Simulation summary

monoclinic copper titanium sulfide Cu2TiS3 (Cc)
functional: PET-OMAD-S (machine-learned potential)
wavenumber of the lowest-lying optical phonon at the Brillouin zone centre (negative if imaginary): 36.84 cm⁻¹

trigonal As4Ga3In3Sb2 (P3m1)
functional: PET-OMAD-S (machine-learned potential)
wavenumber of the lowest-lying optical phonon at the Brillouin zone centre (negative if imaginary): 15.65 cm⁻¹

hexagonal V-Cu compound VCu3 (P63/mmc)
functional: MACE-MPA-0 (machine-learned potential)
remark: not the ground state
wavenumber of the lowest-lying optical phonon at the Brillouin zone centre (negative if imaginary): 73.94 cm⁻¹

orthorhombic C4H6I2N2Zn (Cmcm)
functional: HSE06+D3(BJ)
wavenumber of the lowest-lying optical phonon at the Brillouin zone centre (negative if imaginary): -166.4 cm⁻¹